First-principles data

Ti₂CuAg₃ [P6̄m2] by PET-OMAD-S (machine-learned potential) -> VRH shear modulus G 42.95 GPa, VRH Young's modulus 116.3 GPa, highest zone-center phonon frequency of the computed cell 250.6 cm^-1, ΔH_mix relative to TiCu₂ (P6/mmm) and TiAg₂ (P6/mmm) 32.67 meV atom⁻¹, VRH Poisson's ratio 0.353, longitudinal sound velocity v_l (polycrystalline) 4.702 km s⁻¹
PtS [P42/mmc] by PBEsol -> VRH shear modulus G 33.83 GPa, VRH Young's modulus 94.36 GPa, C11 210.8 GPa, C12 66.15 GPa, C13 139.7 GPa, C33 326.8 GPa
TaIrSi [F4̄3m] by PBEsol -> VRH shear modulus G 89.08 GPa, VRH Young's modulus 236.6 GPa, C11 315.2 GPa, C12 185.8 GPa, C44 110.3 GPa
Ti6Nb2MoNi3 [Cmmm] by PET-OMat-S (machine-learned potential) -> VRH shear modulus G 23.21 GPa, VRH Young's modulus 66.04 GPa, highest zone-center phonon frequency of the computed cell 256.9 cm^-1, ΔH_mix relative to Ti₂NbNi (P4/mmm) and Ti₂MoNi (P4/mmm) 10.82 meV atom⁻¹, VRH Poisson's ratio 0.423, longitudinal sound velocity v_l (polycrystalline) 5.069 km s⁻¹
Cs2SrRuO6 [Fm-3m] by LDA -> VRH shear modulus G 44.09 GPa, VRH Young's modulus 113.6 GPa, C11 178.7 GPa, C12 44.60 GPa, C44 33.10 GPa
PtCuAl₂ [P6̄m2] by MACE-MPA-0 (machine-learned potential) -> VRH shear modulus G 41.92 GPa, VRH Young's modulus 113.1 GPa, C11 151.5 GPa, C12 90.87 GPa, C13 110.2 GPa, C33 233.7 GPa
Zr₂TiPd₂In₃ [Amm2] by PET-OMat-S (machine-learned potential) -> VRH shear modulus G 43.95 GPa, VRH Young's modulus 115.7 GPa, VRH Poisson's ratio 0.316, longitudinal sound velocity v_l (polycrystalline) 4.479 km s⁻¹, polycrystalline transverse sound velocity 2.324 km s⁻¹, Debye characteristic temperature from elastic data 284.9 K
BaMg₂As₂ [Fddd] by PET-OMAD-S (machine-learned potential) -> VRH shear modulus G 17.60 GPa, VRH Young's modulus 46.60 GPa, VRH Poisson's ratio 0.324, longitudinal sound velocity v_l (polycrystalline) 4.049 km s⁻¹, polycrystalline transverse sound velocity 2.066 km s⁻¹, Debye characteristic temperature from elastic data 229.6 K
YNiSb [P6₃/mmc] by PET-OMat-S (machine-learned potential) -> VRH shear modulus G 36.83 GPa, VRH Young's modulus 96.97 GPa, C11 159.5 GPa, C12 95.72 GPa, C13 60.48 GPa, C33 92.85 GPa
ScZr₃C [Pm3̄m] by PET-OMAD-S (machine-learned potential) -> VRH shear modulus G 57.56 GPa, VRH Young's modulus 147.6 GPa, C11 210.0 GPa, C12 64.54 GPa, C44 49.20 GPa, VRH Poisson's ratio 0.282
SrPdF6 [R-3m] by PET-MAD-S 1.6+D3(BJ) (machine-learned potential) -> VRH shear modulus G 26.51 GPa, VRH Young's modulus 70.39 GPa, C11 88.23 GPa, C12 57.70 GPa, C13 43.27 GPa, C33 158.1 GPa
SrScAg5 [I-4m2] by PET-OMat-S (machine-learned potential) -> VRH shear modulus G 20.85 GPa, VRH Young's modulus 55.97 GPa, C11 95.17 GPa, C12 50.35 GPa, C13 33.25 GPa, C33 108.0 GPa